Computed values

cubic vanadium tungsten silicide V6WSi (Pm-3, cubic)
functional: TM
density of electronic states g(E) within roughly 0.4 eV on either side of the Fermi level: 0.940 states/eV per atom

CuMnSeTe (Cm)
functional: r2SCAN
density of electronic states g(E) within roughly 0.4 eV on either side of the Fermi level: 0.470 states/eV per atom
highest spin magnetic moment among all atomic sites: 4.161 μ_B

MgHf2C (R-3m), B substituting for C, 1 in 13
functional: MVS
density of electronic states g(E) within roughly 0.4 eV on either side of the Fermi level: 0.369 states/eV per atom

HfZrNb2Sn2 (I4mm), Al substituting for Sn (next to 4 Hf, 4 Nb and 1 Zr), 1 in 10
functional: PBEsol
density of electronic states g(E) within roughly 0.4 eV on either side of the Fermi level: 0.615 states/eV per atom

hexagonal intermetallic V2FePt6 (P-62m, hexagonal)
functional: r2SCAN
remark: not the ground state; doubtful
density of electronic states g(E) within roughly 0.4 eV on either side of the Fermi level: 0.733 states/eV per atom
spin polarisation near the Fermi level: -8.26 %
highest spin magnetic moment among all atomic sites: 3.197 μ_B

orthorhombic hafnium gallium nitride Hf3GaN (Cmcm, orthorhombic), neutral hafnium vacancy defect (15-fold site), supercell size: 30 atoms
functional: HSE06
density of electronic states g(E) within roughly 0.4 eV on either side of the Fermi level: 0.363 states/eV per atom

orthorhombic intermetallic AuAg3 (Pnma, orthorhombic), mercury on the gold site, 1 out of 8
functional: r2SCAN+SOC
density of electronic states g(E) within roughly 0.4 eV on either side of the Fermi level: 0.250 states/eV per atom

trigonal intermetallic Pd2In3 (P-3m1, trigonal)
functional: PBEsol+SOC
density of electronic states g(E) within roughly 0.4 eV on either side of the Fermi level: 0.289 states/eV per atom